Computed values

compound & space group & case & theory & remark & result \\
\hline
reaction AlH(CH3)2* → AlH(CH3)* + CH3* on Al/Sc-terminated Al3Sc(111) precovered with 2.5 (MeCp) per nm² & - & 2.03 nm² surface supercell & harmonic transition-state theory on rev-vdW-DF2 & this method missed its lab check on clean surfaces' barriers; the surface itself rearranges; the layer rearranges into a higher form than its reference, and a lower one may exist; may include a further rebuilding of the surface & log10(k$_{1}$/s⁻¹), forward step, T = 200 °C 6.8; log10(k$_{1}$/s⁻¹), forward step, T = 300 °C 7.8; log10(k$_{1}$/s⁻¹), forward step, T = 400 °C 8.5 \\
β-Si3N4(0001) with 6.0 NH2 and 6.0 NH per nm² & - & etch step (*N)2Si(OH)2 + H2O(g) + NH3(g) → (*N)Si(OH)3 + *NH + NH3(g) (H2O breaking the Si-N back bond, with NH3 as the proton's relay; once the site has reacted with 1 H2O; the site also has a dative bond to *NH2), 1.50 nm² cell & r2SCAN+rVV10 & other bonds change too; the saddle covers only a later part of the step & ν$_{imag}$ of the transition state (lower bound) 1235 cm⁻¹ \\
HfO$_{2}$:Al,H (P21/c monoclinic) with 3.12% cation-site Al and 1.56% anion-site H & - & fully relaxed Hf$_{31}$AlO$_{63}$H supercell, one special quasi-random structure & r2SCAN+rVV10 & not checked against measurements & mean high-frequency relative permittivity 4.54 \\
amorphous HfO$_{2}$ with 6.7 OH groups/nm² & - & surface Hf atom (bonded to 6 O, and to F of the adsorbate; 3.3 Å below the adsorbate-free surface's top heavy atom) beside intact adsorbed CH2F2, surface coverage 0.84 nm⁻² & PBEsol ΔSCF on r2SCAN+rVV10 geometries & its lab check passed, but had no case like this; one small patch, and a learned potential made the glass; its calibration, in a metal, may not carry over; less sure for a transition metal in a compound & Hf 4f7/2 core-level binding energy (CLBE, from the surface's pre-adsorption vacuum level, aligned to one measured peak) 20.51 eV \\
bulk ZnF2 & P42/mnm & etch reaction ZnF2(s) + 2 CH3CN(g) → ZnF2(CH3CN)2(g) & HSE06-D3(BJ)//r2SCAN+rVV10 & only r2SCAN+rVV10 has a lab check's verdict & energy of the overall reaction per atom removed 1.50 eV \\
amorphous indium-gallium oxide (2:1 In:Ga) & - & In atom (bonded to 6 O; 2.58 Å from the defect) at interstitial H (charge -1; as a hydroxyl; nearest metals Ga at 2.4 Å, In at 2.5 Å, In at 2.6 Å, In at 2.6 Å and In at 2.9 Å) & LAK on r2SCAN geometries & such values missed their lab check, which had only other elements; a learned potential made the glass; it may ionize in a larger cell; metals trap two of the electrons, and in HSE06 such forms are almost never as stable as charge +1 & C_Q(¹¹⁵In) 128 MHz \\
W(CH$_{3}$)$_{6}$ + HCl → W(CH$_{3}$)$_{5}$Cl + CH$_{4}$ (gas-phase protonolysis) & - & - & transition-state theory with Eckart tunneling on ωB97M-V//ωB97X-D3(BJ) & this method missed its lab check on rates & log10 of the reaction efficiency k/k$_{coll}$ at 100 °C in the high-pressure limit -9.7; log10 of the reaction efficiency k/k$_{coll}$ at 200 °C in the high-pressure limit -8.7; log10 of the reaction efficiency k/k$_{coll}$ at 300 °C in the high-pressure limit -8.0; log10 of the reaction efficiency k/k$_{coll}$ at 400 °C in the high-pressure limit -7.5 \\
amorphous Si$_{40}$O$_{70}$ cell representing SiOₓ at x = 1.75 & - & reaction Si-O + H2 → Si-H + H-O of one molecule with one Si-O bond, for one 1.63 Å Si–O bond selected for low product energy, attacked Si coordinated by 4 O, leaving O by 2 Si, Si–O–Si angle 139° & transition-state theory on r2SCAN+rVV10 & not checked against measurements; the glass is a bond-switching model; may be several orders of magnitude too high; no tunnelling or back reaction & log₁₀ of the elementary-step rate constant in s⁻¹ once the molecule has reached the bond, at 25 °C -30.5; base-10 logarithm of the per-bond reaction rate in s⁻¹ under equilibrium with the gas phase (p = 1 bar, T = 25 °C) -33.0 \\
MgZn$_{7}$Se$_{8}$ & F-43m & point defect $\mathrm{C_{i}}$, ordered alloy & HSE06 hybrid DFT & a lower state may be missing; this method missed its lab check on levels & FWHM at 300 K of the luminescence from electron capture by a centre of charge +1 0.42 eV \\
tetragonal SrTiO$_{3}$ & - & point defect $\mathrm{Hg_{Ti}}$, charge -1, spin 1/2, about C1 symmetry, nucleus: Sr with 11 O at 2.54 to 2.91 Å, 3.41 Å from the atom with the most spin, mean of 2 alike & DD-PBE0 on HSE06 geometries & this charge is never the stable one; some of the distortion may be the host's own; the isotropic part lacks core polarization & isotropic hyperfine interaction constant A$_{iso}$ for ⁸⁷Sr 0.99 MHz; axial hyperfine constant b(⁸⁷Sr) (with A∥ = a + 2b) 0.01 MHz \\
amorphous In-Ga-Zn oxide (In:Ga:Zn = 5:1:6) & - & In atom (bonded to 5 O at 2.06 to 2.28 Å), defect-free, quenched sample 5 & HSE06 on r2SCAN geometries & such values missed their lab check, which had only other elements; a learned potential made the glass & C_Q(¹¹⁵In) 202 MHz \\
bare (010) face of beta-Ga$_{2}$O$_{3}$ & - & Cl atom (bonded to 2 Ga of the surface) of reacted TaCl5 (split into Cl4Ta (on Ga and O) and Cl (on Ga)), surface coverage 0.73 nm⁻² & r2SCAN+rVV10 & the surface is metastable, as it has a lower form; other products may be lower & shortest adsorbate–surface Cl–Ga distance 2.29 Å; maximum Cl–Ga bond distance to the substrate 2.34 Å; vertical position with respect to the top non-H surface atom prior to adsorption 1.6 Å \\
bond cleavage in adsorbed MoOBr$_{2}$ yielding MoBr$_{2}$* + O* on the Mo/Si termination of tetragonal MoSi$_{2}$(110) & - & - & r2SCAN+rVV10//rev-vdW-DF2 & this method puts whole depositions too far uphill & surface reaction energy ΔE, each adsorbate in its own cell 0.31 eV \\
pristine RuO$_{2}$(110) & - & ordered monolayer of the thiol C8H18S (R-SH → RS* + H*, R = octyl, H* on a surface anion), 2.55 molecules/nm², 1 per cell & rev-vdW-DF2 & this kind of calculation missed its lab check; r2SCAN+rVV10's magnetism here may be an artefact; such changes were mostly too negative; without spin, though the layer may be magnetic & Φ$_{coated}$ − Φ$_{uncoated}$ -0.85 eV \\
monoclinic ZrO$_{2}$ & P2$_{1}$/c & $\mathrm{Cl_{O}}$-$\mathrm{Mg_{Zr}}$ pair, charge 0, spin 1/2, on the O site with 3 Zr at a mean 2.09 Å, about C1 symmetry, nucleus: O with 2 Zr at 2.14 to 2.15 Å and 1 Mg at 2.33 Å, with the most spin & HSE06 hybrid DFT & this charge is never the stable one & p-projected spin magnetization within the atom's PAW sphere 0.639 electrons \\
RhCl(CO)(ad) → RhCl(ad) + CO(ad) on RhSi(011) (MnP prototype, axis lengths b < a < c, Si-terminated) with Si precoverage 15.2 nm⁻² & - & 1.58 nm² surface supercell & harmonic transition-state theory on rev-vdW-DF2 & this method missed its lab check on clean surfaces' barriers; an adsorbed state may be short-lived; the barrier may be too high, as the path starts above the reactants' lowest state & log10(k$_{1}$/s⁻¹), forward step, T = 200 °C 2.1; log10(k$_{1}$/s⁻¹), forward step, T = 300 °C 4.0; log10(k$_{1}$/s⁻¹), forward step, T = 400 °C 5.4 \\